DFT results

Compound, Symmetry, Case, Method, Remark, Calculated band gap Eg [eV]
CaClO, No. 12, -, r²SCAN+D3(BJ)-ATM, -, 3.45
Ti5TaRu6, Immm, -, r2SCAN meta-GGA, -, 0.00
CaGeLi2(1 1 0) surface, No. 225, thickness t = 9.3 Å, DFT-LDA, -, 0.00
Ca3N6W2, -, "(101)-oriented film, ~8 Å thick, indexed on the ordered crystal's axes, outermost N replaced by As", HISS, -, 1.43
Nb5Ta4Ti(1 0 1) surface, No. 123, thickness t = 9.6 Å, HSEsol+SOC, -, 0.00
GeNbSc, No. 139, -, HSE06 hybrid DFT, -, 0.00
BaMg5Pt2(1 0 0) surface, No. 71, thickness t = 10.8 Å, HISS, -, 0.00
Hf5S2Se10Zr, No. 1, -, r²SCAN+D3(BJ), -, 0.86
As2S2O, C2, -, DFT-LDA, -, 1.24
Sc6Mn3AlGa2C3, C2/m, -, r2SCAN meta-GGA, -, 0.00
AgHg4Pd4, No. 139, -, OFR2, -, 0.00
Ge3Ir2Ti3(10-10) surface, No. 189, thickness t = 12.2 Å, DFT (PBEsol), -, 0.00
KNO2(0 0 1) surface, No. 14, thickness t = 16.8 Å, HSE12s, -, 4.87
Ni2Si4TiV, No. 139, -, N12, -, 0.00
As2Ca3PS3Y3, No. 8, -, HSE06 hybrid DFT, -, 1.07
CrRu2, No. 62, -, N12, -, 0.00
BaFe2Se4, No. 87, -, TM, not the ground state; doubtful, 0.00
CaN3Ti2(0 1 0) surface, No. 71, thickness t = 10.3 Å, r2SCAN meta-GGA, -, 0.00
ThSe, -, "(110) film, about 10 Å thick", HSE06 hybrid DFT, -, 0.00
O7Sb4, No. 2, -, r2SCAN meta-GGA, -, 2.92
GaLa6Sn2, -, "(10-10)-oriented film, approximately 7 Å thick, indexed in the unit cell of the ordered structure", HSEsol, -, 0.00
Cd2La3LiPd3, No. 38, -, OFR2, -, 0.00
CoNi3Pt3, No. 44, -, HISS, -, 0.00
IrMgP(0 1 0) surface, No. 14, thickness t = 7.7 Å, DFT (PBEsol), -, 0.00